First-principles data

GeO9V3 (P4/ncc, tetragonal) | r2SCAN+U, with HSE06's ε∞ | static relative permittivity 7.4
Al3BaErN4O3Si (P63mc, hexagonal) | r2SCANh | static relative permittivity 12.5
Ca3Mg5O24Si8 (P1, triclinic) | HSE06 | static relative permittivity 7.8
Ba3La4O9 (R3) | HSE06 | static relative permittivity 30.3
CuMg2InS4 (I-42m) | HSEsol | static relative permittivity 7.4
AgAlHg2S4 (I-42m, tetragonal) | HSE06 | static relative permittivity 13.4
Al3Cr3Li4O16Sb2 (Cm, monoclinic) | r2SCAN+U, with HSE06's ε∞ | static relative permittivity 8.9
KS2Sb (P21/c, monoclinic) | r2SCAN+rVV10 | static relative permittivity 19.4
FeVSbO6 (P42nm) | r2SCAN, with HSE06's ε∞ | static relative permittivity 48.3
GeNiO3 (R-3, rhombohedral) | r2SCAN+U, with HSE06's ε∞ | static relative permittivity 10.5
HgO4Te (P2/c, monoclinic) | HSE06 | static relative permittivity 7.8
BaGa2O3S (Imm2) | r2SCANh | static relative permittivity 11.6
O5Y2Zr (P21/c, monoclinic) | r²SCAN | static relative permittivity 28.7
orthorhombic Cu2Se4SiZn | r2SCANh | static relative permittivity 9.3
Gd2O6TiZn (P21/c, monoclinic) | r2SCAN, with HSE06's ε∞ | static relative permittivity 31.4
Al2CaO16Si6 (P1, triclinic) | r²SCAN | static relative permittivity 5.5
MgO3Zr (R3c, rhombohedral) | r2SCANh | static relative permittivity 17.7
MgO4Te (P21/c, monoclinic) | HSE06 | static relative permittivity 11.1
Bi3LiO6 (R3, rhombohedral) | r2SCANh | static relative permittivity 29.9
CaO8V3 (P21/m, monoclinic) | PBEsol+U | static relative permittivity 25.7
Gd3InO6 (Ia-3, cubic) | r2SCAN+rVV10, with HSE06's ε∞ | static relative permittivity 12.7
Cd2Mg2S3Te (C2, monoclinic) | HSEsol | static relative permittivity 7.8
GaGeO3 (P-31m) | r2SCANh | static relative permittivity 8.3
GaNaO5Te (C2/c, monoclinic) | r2SCANh | static relative permittivity 9.4